Computed values

Q: What does r2SCAN give for rhombohedral europium oxyfluoride (remark: the magnetic order is undecided)?
A: The maximum local moment m_max is 5.96 μ_B, the μ_0M is 0.00 T and the energy of the lowest non-ferromagnetic order relative to the ferromagnetic state is -1 meV per magnetic atom.

Q: What does r2SCAN give for intermetallic Zr4Co2In5 (space group P2/m)?
A: The maximum local moment m_max is 1.07 μ_B, the μ_0M is 0.00 T, the Fermi-level spin polarization magnitude is 0.0 % and the energy of the lowest non-ferromagnetic order relative to the ferromagnetic state is -35 meV per magnetic atom.

Task: estimate the r2SCAN result for Ca2TiReO6 (calcium titanium rhenium oxide) (space group C2/m).
Answer: maximum local moment m_max 1.25 μ_B, μ_0M 0.00 T and energy of the lowest non-ferromagnetic order relative to the ferromagnetic state -115 meV per magnetic atom

Task: estimate the r2SCAN result for CaTaSiO5 (space group C2/c).
Answer: maximum local moment m_max 0.37 μ_B, μ_0M 0.00 T and energy of the lowest non-ferromagnetic order relative to the ferromagnetic state -2 meV per magnetic atom